Calculated properties

Al$_2$PN (No. 115) was studied in DFT-PBEsol, where its formation energy equals -0.73 eV per atom.
Within DFT (LDA), a nanosheet of ZnSiS$_3$ is found to have a formation energy of -0.55 eV per atom.
Within DFT-PBE, CdZnSnO4 (Pmma) is found to have a formation energy of -1.41 eV per atom.
Within vdW-DF-C09, Co$_2$Ag$_2$In$_3$Al$_3$ (No. 6) is found to have a formation energy of -0.10 eV per atom.
Within DFT-PBEsol, CsHgAs$_3$O$_6$ (No. 146) is found to have a formation energy of -1.12 eV per atom.
TiNbO$_4$ (No. 4) was studied in DFT-r2SCAN (remark: doubtful: it includes the strain energy of another functional's geometry), where its formation energy equals -3.02 eV per atom.
Sr$_2$YTaF$_{12}$ (No. 21) was studied in PET-MAD-S 1.6 (machine-learned potential), where its formation energy equals -4.07 eV per atom.
Within DFT-PBE, Bi2TiAlO6 (P4/mmm, No. 123) is found to have a formation energy of -1.99 eV per atom.
TiSi$_2$O$_6$ (No. 5) was studied in DFT-r2SCAN (remark: doubtful: it includes the strain energy of another functional's geometry), where its formation energy equals -3.09 eV per atom.
Ti2PdNiSi4 (Pm) was studied in DFT-PBEsol, where its formation energy equals -0.52 eV per atom.
Within DFT (LDA), SnCO$_4$ (No. 5) is found to have a formation energy of -1.38 eV per atom.
Within PBE+D3(BJ), H$_2$TaNbS$_6$ (No. 146) is found to have a formation energy of -0.56 eV per atom.